First-principles data

- MgPSeS₂ (C2/m): r²SCAN+rVV10 shifted to the HSE06 gap refractive index at 589 nm nearly normal to the ab plane 2.23, index of refraction for b-polarized light (589 nm) 2.53, refractive index n at 4° from [100] (λ = 589 nm) 2.57
- Fe₄WMg (F4̄3m): r²SCAN reflectance dip wavelength 650 nm, dip reflectance 54 %
- TiNi₄S₄ (I4̄2m): HSE06 calculated minimum direct energy gap 1.09 eV
- CuHPO₃·2H₂O (P2₁2₁2₁): r²SCAN shifted to the HSE06 gap threshold energy for direct absorption of 1 per micrometer 4.56 eV, calculated onset–gap separation (E_onset − E_gap) 0.17 eV, threshold energy for direct absorption of 10 per micrometer 4.89 eV, absorption coefficient at 589 nm from direct transitions 0.00 per μm, ideal solar conversion efficiency of a 0.5 micron thick PV cell without phonon-assisted absorption 0.0 %
- strontium selenite (P2₁/c): r²SCAN+SOC valence-band spin splitting 0.00 meV, valence-band linear Rashba/Dresselhaus spin-splitting coefficient 0.00 eV Å, conduction-electron spin splitting 0.00 meV, spin-splitting parameter α of the conduction band 0.00 eV Å
- MgHfCoPt (F-43m): r²SCAN reflectivity for light of wavelength 450 nm 46 %, reflectivity for light of wavelength 550 nm 50 %, reflectivity for light of wavelength 633 nm 48 %, reflectivity for light of wavelength 650 nm 49 %
- VPa₄O₁₀ (R3̄m): r²SCAN DOS at the Fermi level 0.60 per eV per atom
- Ni₅Zr₃ (Cmcm): r²SCAN ρλ along the worst axis 24.2 ×10⁻¹⁶ Ω m²
- La4CO3 (P2/c): r²SCAN main component Vzz of the EFG tensor at C -0.03 ×10²¹ V/m²
- CoSi (P21/c): r²SCAN imaginary part of the dielectric constant due to interband transitions at 3 eV 13, imaginary part of the dielectric constant due to interband transitions at 5 eV 12
- CsRuS₂O₈ (R3̄): HSE06 size of the largest magnetic moment inside any ruthenium atomic sphere 0.66 μB
- Y2Sn5 (Pmmn): r²SCAN real part ε1 of the complex permittivity for 633 nm light -6.5, ε2 at 633 nm 20
- C18H20Br2N4O6 (P-1): r²SCAN+rVV10 effective electron mass at 8° to the c direction 3.2 mₑ, electron effective mass in a direction tilted 9 degrees from the a axis 8.6 mₑ, me* at 5° from the (010) plane normal 31 mₑ
- CaMgCrO4F (C2/c): r²SCAN+U shifted to the HSE06 gap calculated onset–gap separation (E_onset − E_gap) 0.11 eV, threshold energy for direct absorption of 10 per micrometer 4.71 eV, absorption coefficient at 589 nm from direct transitions 0.00 per μm, ideal solar conversion efficiency of a 0.5 micron thick PV cell without phonon-assisted absorption 4.4 %
- MnCaO₂ (P4/mmm): r²SCAN+U effective mass of electrons 0.34 mₑ
- SnAlZr₄C₂ (P6̄m2): r²SCAN electron occupation of the 4d subshell per zirconium atom 2.9, centroid of the occupied Zr 4d PDOS (EF = 0) -2.56 eV, electron occupation of the 3p subshell per aluminum atom 2.2, centroid of the occupied Al 3p PDOS (EF = 0) -1.94 eV, electron occupation of the 5s subshell per tin atom 1.4, centroid of the occupied Sn 5s PDOS (EF = 0) -7.63 eV
- ReURbO₆ (Imm2): HSE06 calculated energy gap 0.81 eV
- MnSmCsBr₆ (P312): r²SCAN+U+rVV10 electron eff. mass (ab plane) 0.99 mₑ, electron mass parallel to the c-axis 3.6 mₑ
- CrMn₂Ge (Fm3̄m): r²SCAN saturation magnetization 0.79 T, spin polarisation P(EF) -49 %
- Mn₂Cu₁₀Sb₄S₁₃ (I4̄2m): r²SCAN shifted to the HSE06 gap long-wavelength refractive index 3.03, high-frequency dielectric constant ε∞ 9.20, n(589 nm) 3.68, birefringence Δn at long wavelengths 0.003, birefringence at 589 nm 0.106, threshold energy for direct absorption of 1 per micrometer 1.85 eV
- MgIn2F8 (C2/m): r²SCAN Pugh's ratio B/G 1.91, longitudinal sound velocity 5.29 km/s, transverse elastic wave velocity vt 2.94 km/s, Debye velocity 3.27 km/s, characteristic Debye temperature Θ 421 K, minimum lattice thermal conductivity 1.2 W m⁻¹ K⁻¹
- C₂₈H₂₆N₄NiO₁₀ (P1̄): r²SCAN+rVV10 magnetic moment per atom 0.03 Bohr magnetons per atom
- Cu₂SrSeS (Cmcm): r²SCAN abs. cross section per particle volume (small sphere in water, 400–700 nm) 12 μm²/μm³, abs. cross section per particle volume (small sphere in water, 700–1350 nm) 2.8 μm²/μm³
- IrZn2Si (P63/mmc): r²SCAN imaginary part of the dielectric constant due to interband transitions at 3 eV 11, imaginary part of the dielectric constant due to interband transitions at 5 eV 9.9
- Y₄CS₃ (Cmmm): r²SCAN absorptive part ε2 of the interband dielectric function averaged from 800 to 2500 nm 13
- Y₂Sb₂O (C2/m): r²SCAN+rVV10 single-crystal elastic constant C11 78.5 GPa, single-crystal elastic constant C12 50.1 GPa, single-crystal elastic constant C13 29.2 GPa, single-crystal elastic constant C22 129 GPa, single-crystal elastic constant C23 49.1 GPa, single-crystal elastic constant C33 135 GPa
- Ti₃Te₂ (I4/mmm): r²SCAN+rVV10 (remark: metallic, and in good metals electrons carry most of the heat) Pugh's ratio B/G 1.49, longitudinal sound velocity 3.95 km/s, transverse elastic wave velocity vt 2.35 km/s, Debye velocity 2.61 km/s, characteristic Debye temperature Θ 277 K, minimum lattice thermal conductivity 0.61 W m⁻¹ K⁻¹
- AlIr₂Mg₄Si (P6̄m2): r²SCAN imaginary part of the dielectric constant due to interband transitions at 0.5 eV 6.4, imaginary part of the dielectric constant due to interband transitions at 0.75 eV 15, imaginary part of the dielectric constant due to interband transitions at 1 eV 8.8, imaginary part of the dielectric constant due to interband transitions at 1.25 eV 11, imaginary part of the dielectric constant due to interband transitions at 1.5 eV 13, imaginary part of the dielectric constant due to interband transitions at 2 eV 11
- AlCo₂Dy₂ (Immm): r²SCAN electron occupation of the 5d subshell per dysprosium atom 2.2, centroid of the occupied Dy 5d PDOS (EF = 0) -2.14 eV, electron occupation of the 3d subshell per cobalt atom 7.9, centroid of the occupied Co 3d PDOS (EF = 0) -1.92 eV, electron occupation of the 3p subshell per aluminum atom 2.4, centroid of the occupied Al 3p PDOS (EF = 0) -2.52 eV
- NbNiB2 (Pnma): r²SCAN real part ε1 of the complex permittivity for 633 nm light 4.8, ε2 at 633 nm 19
- TlFeOsO6 (P312): r²SCAN+U ρλ along the worst axis 47.8 ×10⁻¹⁶ Ω m², current spin polarisation P 10 %
- NaSrZn2F8 (I-4): r²SCAN average Bader charge of Na 0.92 e, average Bader charge of Sr 1.73 e, average Bader charge of Zn 1.59 e, average Bader charge of F -0.73 e